First-principles data

formula & space group & case & method & remark & result \\
\hline
AuY & Cmcm, #63 & - & DFT-r2SCAN & - & density of states within about 0.2 eV of the Fermi level 0.697 states/eV per atom; mean Fermi velocity 3.859 10⁵ m/s \\
V$_{3}$SiGe$_{5}$ & C2, #5 & - & DFT-r2SCAN & - & energy of formation -0.17 eV/atom \\
Zn$_{2}$Cd$_{3}$Mg$_{3}$O$_{8}$ & Amm2, #38 & neutral Zn antisite on the Mg site (site 3 of 3), 32-atom cell, from the pure elements & DFT-HSE06 & doubtful: it includes the strain energy of another functional's geometry & defect formation energy 2.66 eV \\
KRbI$_{2}$O$_{6}$ & Pm, #6 & - & DFT-HSE06 & - & lattice constant a 4.518 Å; lattice constant b 6.377 Å; lattice constant c 6.490 Å \\
Mn3PtNi4 & Cmmm & Zn substituting for Pt, 1 in 4 & DFT-r2SCAN & - & lattice constant a 5.471 Å; lattice constant b 10.91 Å; lattice constant c 3.300 Å; mean distance from the doped site to its 12 nearest neighbours 2.583 Å; change in volume per atom -0.871 % \\
CuNiRhTa & I$\bar{4}$m2, #119 & - & DFT-PBEsol & - & lowest optical phonon at the zone centre (negative if imaginary) 148.7 cm⁻¹ \\
CuHfSc & P4/nmm, #129 & - & WC & - & density of states within about 0.2 eV of the Fermi level 1.269 states/eV per atom \\
Zr3Zn4In2 & C2/m & - & r2SCAN+D3(BJ)-ATM & - & energy of formation -0.37 eV/atom \\
fcc Ir & Fm$\bar{3}$m, #225 & - & DFT-HSE06 & - & density of states within about 0.4 eV of the Fermi level 0.658 states/eV per atom \\
Al$_{5}$AsTeSe$_{3}$ & Imm2, #44 & - & PET-OMAD-S (machine-learned potential) & - & volume 20.2 Å³/atom \\
VGeO$_{4}$ & I4$_{1}$md, #109 & (110) surface, 6.6 Å film & DFT-HSE06 & - & surface energy 0.99 J/m2 \\
BiAs$_{3}$S$_{6}$ & P2$_{1}$/m, #11 & - & r2SCAN+rVV10+SOC & - & hole mass (harmonic mean over directions) 0.787 m_e \\
RuTaTi$_{4}$ & C2/m, #12 & - & rev-vdW-DF2 & - & density of states within about 0.4 eV of the Fermi level 1.188 states/eV per atom \\
Pt$_{3}$TiS$_{3}$Se$_{5}$ & Cm, #8 & neutral S antisite on the Se site (site 2 of 5), 24-atom cell, from the pure elements & rVV10 & - & defect formation energy -0.25 eV \\
Au$_{2}$InSb & Pm, #6 & Cd-on-In substitution, 1 in 8 & DFT-HSE06 & - & density of states within about 0.4 eV of the Fermi level 0.347 states/eV per atom \\
NbNaK$_{2}$Se$_{4}$ & I$\bar{4}$2m, #121 & (100) surface, 4.0 Å film & DFT-r2SCAN & - & electron affinity 3.57 eV \\
Al$_{2}$Ga$_{3}$In$_{3}$N$_{8}$ & Pm, #6 & neutral N vacancy (site 8 of 8), 32-atom cell, from the pure elements & PET-OMat-S (machine-learned potential) & - & defect formation energy 2.35 eV \\
AuPd$_{5}$ & Cmmm, #65 & (010) surface, 11.7 Å film & DFT-PBEsol & - & work function 5.23 eV \\
Zr3TaSe8 & R-3m & sheet, 1 layer & rVV10 & - & energy of formation -1.05 eV/atom \\
Pt$_{6}$Ca$_{2}$Si$_{3}$ & P31m, #157 & Sn-on-Si substitution, 1 in 9 & BEEF-vdW & - & density of states within about 0.4 eV of the Fermi level 0.410 states/eV per atom \\
CoPdAu2In & P3m1 & Hg substituting for In, 1 in 6 & PET-OMat-S (machine-learned potential) & - & substitution energy 0.87 eV \\
InZnSr$_{4}$ & P4/mmm, #123 & - & SevenNet-0 (machine-learned potential) & - & volume 39.9 Å³/atom \\
HoNa3Cl6 (010) & P21/c, no. 14 & film thickness 3.6 Å & DFT-PBEsol & - & largest spin moment on one atom 3.744 μB \\
Sr3CaS4 & P4/mmm & (110) surface, 8.8 Å film & DFT-r2SCAN & - & ionization energy 4.77 eV \\